Al<sub>3</sub>ScO<sub>6</sub> (Cm, #8)
functional: MACE-MPA-0 (machine-learned potential)
volume: 10 Å³ per atom

CoSi (Pnma, #62)
functional: LDA
volume: 11 Å³ per atom

ZnCa<sub>5</sub>O<sub>6</sub> (P2/m, #10)
functional: revPBE+D3(BJ)
volume: 13 Å³ per atom

ordered Sb<sub>2</sub>Se<sub>1.5</sub>Te<sub>1.5</sub> (Pm, #6)
functional: PBE+D3(BJ)
volume: 29 Å³ per atom